DFT (r2SCAN) run on a-InGaZnO4 (cooling rate 3 K/ps), O atom (bonded to 3 In and 1 Ga at 1.89 to 2.36 Å), quenched sample no. 4, free of defects (remark: such values missed their lab check; a learned potential made the glass) finished: quadrupole coupling C_Q of ¹⁷O = 1.86 MHz, field-gradient asymmetry η = 0.81